First-principles data

An inhibitor layer of methanethiol (bound by MeSH → CH3S* + ½ H2) on clean Mo(110) (in-plane cell area 1.54 nm², areal density of 0.7 molecules/nm²) was studied in r2SCAN+rVV10 (remark: its electronic state is in doubt), where its work function equals 4.28 eV. NO on Ru(10-15) (A = 1.35 nm²) was studied in rev-vdW-DF2, where its work function (0.7 per nm²) equals 4.94 eV, its mean Bader charge per adsorbate (0.7 per nm²) equals -1.08 e, its work function (3.0 per nm²) equals 5.49 eV, its mean Bader charge per adsorbate (3.0 per nm²) equals -0.78 e, its work function (4.4 per nm²) equals 5.68 eV and its mean Bader charge per adsorbate (4.4 per nm²) equals -0.64 e. Within r2SCAN+rVV10, Cl/Cu(111) with 13.7 Cl atoms nm⁻² adsorbed on the originally clean surface (cell area 0.66 nm²) (remark: a rebuilt layer, which a real surface needn't reach; this method missed its lab check on level shifts) is found to have a work function of 6.08 eV and a change in work function from the unmodified surface of 1.14 eV. CH3O on Ir(211) (A = 1.09 nm²) was studied in rev-vdW-DF2 (remark: the surface itself rearranges; a forced packing, past saturation), where its work function (13.7 per nm²) equals 3.97 eV and its mean Bader charge per adsorbate (13.7 per nm²) equals -0.40 e.